{"compound": "palladium vanadium oxide (PdV2O6)", "space_group": "#12", "method": "r2SCAN with spin–orbit coupling", "valence spin splitting [meV]": 0.00, "valence spin splitting coefficient α [eV Å]": 0.00, "conduction spin splitting [meV]": 0.00, "conduction spin splitting coefficient α [eV Å]": 0.00}
{"compound": "NaPH2", "space_group": "#15", "method": "r2SCAN with spin–orbit coupling", "valence spin splitting [meV]": 0.00, "valence spin splitting coefficient α [eV Å]": 0.00, "conduction spin splitting [meV]": 0.00, "conduction spin splitting coefficient α [eV Å]": 0.00}